1. Pd8In2As in P4/mmm: r²SCAN shear modulus 54.4 GPa, E 147 GPa, Poisson ratio (ν) 0.35, mass density 10.8 g/cc, bulk modulus 161 GPa, universal elastic anisotropy (AU) 0.53